DFT results

| Formula | Symmetry | System | Theory | E − E(P3m1) [meV/atom] |
|---|---|---|---|---|
| 2H-SiC | P63mc | started as wurtzite | GGA-PBE | 2.68 |